DFT results

Task: estimate the HSE06 hybrid DFT result for hexagonal BCaO₃SbSr₂ (P6₃/mmc).
Answer: theoretical VBM–CBM gap 3.0 eV

Q: What does HSE06 hybrid DFT give for monoclinic BiCaLaO₆Sr (Pc)?
A: The theoretical VBM–CBM gap is 3.9 eV.

Q: What does r2SCAN+rVV10 give for rhombohedral SbScSe₄Tl₂ (R-3m)?
A: The theoretical VBM–CBM gap is 0.2 eV.

Task: estimate the HSE06 hybrid DFT result for tetragonal Hf₂La₂O₅S₂ (I4/mmm).
Answer: theoretical VBM–CBM gap 3.3 eV

Q: What does HSE06 hybrid DFT give for rocksalt zinc monoxide (Fm-3m)?
A: The theoretical VBM–CBM gap is 2.7 eV.
In experiments on ZnO (P63mc), the band gap is 3.2 eV (300 K).

Task: estimate the DFT (PBEsol) result for tetragonal AsSnV₃W₁₃ (I4mm).
Answer: theoretical VBM–CBM gap 0.0 eV

Q: What does evGW0 give for orthorhombic Al₇As₆LiS₂ (Pmc2₁)?
A: The theoretical VBM–CBM gap is 3.0 eV.

Q: What does HSE06 hybrid DFT give for hexagonal AgCuGa₂O₄ (P-6m2)?
A: The theoretical VBM–CBM gap is 1.6 eV.